- Si vacancy near the SiO₂/4H-SiC(112̄0) interface, 0.7 Å into the 4H-SiC from interface 1, at a site bonded to 3 C + 1 O: r2SCAN meta-GGA (remark: one site in one model; the defect moves or rebonds away from this site; includes a wider rearrangement of the stack; its rebonding leaves an atom further out short of a bond; the same calculation in HSE06 missed its lab check) +1/-1 CTL referenced to the 4H-SiC VBM 2.34 eV, -1/-3 CTL referenced to the 4H-SiC VBM 2.60 eV